DFT results

r²SCAN+rVV10 gives the reaction Hf(NO3)4 → HfN4O12* (with its ring open) at a full inhibitor layer of acetic acid (bound by AcOH → C2H3O2* + ½ H2; 7.6 per nm²) on clean (0001) facet of Ru (supercell area of 1.57 nm²) (remark: not checked against measurements; a product has no bond to the surface, and might desorb; includes a rearrangement of the surface; the inhibitors move aside, over an unknown barrier) a ΔE_rxn (separated reactants → adsorbed products) of -2.20 eV.

ωB97M-V/SMD//B3LYP-D4 with no outer waters gives aqueous-phase [Sn(C5H7O2)(OH)3(H2O)] (distorted octahedral, singlet, ligand bound by 2 carbonyl O; ligand, in any protonation state: acetylacetonate) an ε_HOMO of -9.286 eV, a lowest virtual orbital energy εL (possibly a diffuse state) of 0.316 eV, a continuum-model energy of solvation of -126.0 kJ/mol and an electric dipole moment of 10.04 D.

PBE0-D3(BJ)/SMD//B3LYP-D4 predicts that the reaction of SiF(NHSiH3)3 with H2SO4 in aqueous solution to form SiH3(NH2) and SiF(NHSiH3)2(OS(O)2(OH)) (1 mol dm⁻³ in pure water, undissociated forms, no explicit solvent) (remark: checked against only a few measurements) has a reaction Gibbs energy ΔrG at 25 °C of -30.7 kJ/mol.

HSE06 on r²SCAN+rVV10 geometries gives Te-doped polar orthorhombic Hf0.5Zr0.5O2 (Pca2₁) with Te on 12.5% of cation sites (unstressed, one Hf14Zr14Te4O64 SQS, +P to −P along the lowest unconstrained path located, 32 f.u. switched) a calculated bandgap (at the transition state) of 4.19 eV.

r²SCAN-D4//ωB97X-D3(BJ) predicts that the gas-phase oxidative addition Rh(C2H4)(acac) + NH3 → RhH(C2H4)(acac)(NH2) (acac: acetylacetonate) (remark: the same calculation in ωB97M-V missed its lab check on transition metals' reaction enthalpies) has a H(products) − H(reactants) at 298 K of -53.9 kJ/mol.

ωB97M-V//ωB97X-D3(BJ) gives the gas-phase dissociation BH(CO)⁺ → B(CO) + H⁺ (remark: not checked against measurements) an energy change on dissociation at 0 K of 8.77 eV.

B2GP-PLYP-D3(BJ)//ωB97X-D3(BJ) gives the gas-phase dissociative electron attachment e⁻ + 1,4-C6H4F2 → C6H4F⁻ (SMILES Fc1cc[c]cc1) + F (parent molecule: 1,4-difluorobenzene) (remark: not checked against measurements) a thermochemical onset at 0 K of 4.11 eV.

r²SCAN+rVV10 on rescaled rev-vdW-DF2 geometries predicts that one Co dopant at a first-layer Al lattice site of the Al(111) slab (remark: the same calculation in rev-vdW-DF2 missed its lab check on pure metals; a lower magnetic state may have been missed) has an E_sub (Co replacing Al, vs. solid Al and FM solid Co) of -0.07 eV.